* low-density a-InGaZnO4 (ρ = 4.75 g/cm³), In atom (bonded to 5 O at 2.04 to 2.27 Å), defect-free, melt-quenched sample 4: r²SCAN with semicore states (remark: such values missed their lab check, which had only other elements; a learned potential made the glass) ¹¹⁵In C_Q 270 MHz